Q: What does RPBE on r2SCAN geometries give for a Ga substitutional on vanadium in divanadium nitride (No. 162) (Δμ_i ≤ 0 and vacancy E_f ≥ 0 as the only bounds on the rich limits, no limits from other compounds) (remark: not checked against measurements)?
A: The heat of solution of bulk gallium at the V-rich limit is 2.61 eV and the heat of solution of bulk gallium at the N-rich limit is 1.34 eV.

Q: What does RPBE on rescaled r2SCAN geometries give for the bound F–vacancy pair, with the vacancy on the N site, in TiTaN2 (No. 141) (F next to 3 Ta, 3 Ti and 12 N, vacancy formation included, F from HF releasing H2, removed N referenced to the pure element) (remark: not checked against measurements; the real crystal is probably full of vacancies, unlike this ideal one)?
A: The dissolution energy neglecting zero-point vibrations is 2.36 eV and the heat of solution with the ZPE correction calculated in r2SCAN is 2.29 eV.

Q: What does optB86b-vdW on r2SCAN geometries give for a Mn substitutional on Ta in Ta5N6 (No. 193) (energetically preferred site among the inequivalent ones) (remark: not checked against measurements; a structure wasn't relaxed in its final electronic state; the lone guest isn't fully relaxed)?
A: The Mn impurity formation energy, referenced to bulk Mn and bulk Ta is 1.19 eV.

Task: estimate the r2SCAN result for a Mo substitutional on Ir in IrAl (No. 221) (remark: not checked against measurements; the ideal crystal is unstable in this method; may not be converged with the cell's size).
Answer: Mo impurity formation energy, referenced to bulk Mo and bulk Ir 1.22 eV

Q: What does r2SCAN on r2SCAN+rVV10 geometries give for one N2 molecule in TiO2 glass (most favorable site in one cell, center to nearest glass atom 2.21 Å before insertion, shortest contact after insertion 2.34 Å for N–O) (remark: not checked against measurements; a learned potential made the glass)?
A: The insertion energy (from the gas phase, negative when bound) is 1.43 eV.

Q: What does r2SCAN+rVV10 on rescaled r2SCAN geometries give for the bound He–vacancy pair, with the vacancy on the Mo site, in Mo3Al (No. 223) (He at Mo vacancy, 10 Mo and 4 Al neighbours, vacancy formation included, He gas and elemental Mo references) (remark: not checked against measurements)?
A: The dissolution energy neglecting zero-point vibrations is 4.94 eV and the heat of solution with the ZPE correction calculated in r2SCAN is 5.02 eV.

Task: estimate the PBEsol on rescaled r2SCAN geometries result for an interstitial S atom in ScAl (No. 221) (energetically preferred site, S with 2 Al and 4 Sc neighbors, H2S as the S source, H2 released) (remark: not checked against measurements).
Answer: dissolution energy neglecting zero-point vibrations -0.25 eV and heat of solution with the ZPE correction calculated in r2SCAN -0.31 eV

Task: estimate the r2SCAN+rVV10 on r2SCAN geometries result for a single Be impurity in porous organosilicate glass (SiCOH) with methyl groups numbering two-thirds of the Si atoms (charge q = +1, E_F − E_VBM = E_g/2, mean of the per-cell minimum-energy sites) (remark: not checked against measurements; the glass is a bond-switching model).
Answer: solution energy referenced to bulk Be 1.94 eV and solution energy relative to an isolated Be atom -1.94 eV

Q: What does r2SCAN+rVV10 on rescaled r2SCAN geometries give for the bound F–vacancy pair, with the vacancy on the B site, in niobium diboride (No. 191) (F coordinated by 1 B, vacancy formation energy included, F referenced to gas-phase F2 and removed B to elemental B) (remark: not checked against measurements; the real crystal is probably full of vacancies, unlike this ideal one)?
A: The dissolution energy neglecting zero-point vibrations is 1.21 eV and the heat of solution with the ZPE correction calculated in r2SCAN is 1.25 eV.

Task: estimate the optB86b-vdW on r2SCAN geometries result for a Sn substitutional on Ta in tantalum nitride (No. 187) (Δμ_i ≤ 0 and vacancy E_f ≥ 0 as the only bounds on the rich limits, no limits from other compounds) (remark: not checked against measurements).
Answer: heat of solution of bulk tin at the Ta-rich limit 5.16 eV and heat of solution of bulk tin at the N-rich limit 2.50 eV

Q: What does optB86b-vdW on r2SCAN geometries give for an In substitutional on P in molybdenum phosphide (No. 187) (remark: not checked against measurements)?
A: The In impurity formation energy, referenced to bulk In and bulk P is 3.50 eV.

Q: What does r2SCAN on r2SCAN+rVV10 geometries give for one H2 molecule in amorphous Ta3N5 (at one cell's lowest site, centred 2.44 Å from the nearest atom of the undisturbed glass, closest contact H to N 2.24 Å) (remark: not checked against measurements; a learned potential made the glass; for the intact gas, which may also react with the glass)?
A: The insertion energy (from the gas phase, negative when bound) is 0.00 eV.

Task: estimate the PBEsol on r2SCAN geometries result for phosphorus interstitial in amorphous TiSi (atom relaxed after insertion at the largest voids, unweighted mean over sites) (remark: not checked against measurements; a learned potential made the glass).
Answer: solution energy referenced to bulk P -0.54 eV

Q: What does r2SCAN+rVV10 on rescaled r2SCAN geometries give for the bound C–vacancy pair, with the vacancy on the Si site, in rhodium silicide (No. 62) (C with 5 Rh neighbors, incl. vacancy formation, μ_C from diamond, μ_Si from pure Si) (remark: not checked against measurements)?
A: The dissolution energy neglecting zero-point vibrations is 4.25 eV.

Q: What does r2SCAN+rVV10 on rescaled r2SCAN geometries give for F trapped at a vacancy in Nb (Im-3m) (F next to 5 Nb, including the vacancy's formation, F taken from HF with release of H2) (remark: not checked against measurements)?
A: The dissolution energy neglecting zero-point vibrations is 1.70 eV and the heat of solution with the ZPE correction calculated in r2SCAN is 1.63 eV.

Q: What does RPBE on rescaled r2SCAN geometries give for the bound N–vacancy pair, with the vacancy on the Si site, in cobalt monosilicide (No. 198) (N adjacent to 3 Co, relative to the defect-free crystal and gas-phase N2, pure Si as reservoir for the removed Si) (remark: not checked against measurements)?
A: The dissolution energy neglecting zero-point vibrations is 3.97 eV and the heat of solution with the ZPE correction calculated in r2SCAN is 3.99 eV.